- ZnAlSbTe in R3m, No. 160: r²SCAN+rVV10 density 4.94 g/cm³, energy above competing phases 12 meV/atom, cohesive energy 3.06 eV/atom
- CuAlP2Se6 in P312: r²SCAN+rVV10 exfoliation energy 17.3 meV/Å²
- Ti3SiC (001) in Cmcm, No. 63: r2SCAN surface energy 2.5 J/m2
- Ag2CdSnTe3S in Cm, No. 8: QSGW calculated band gap 1.0 eV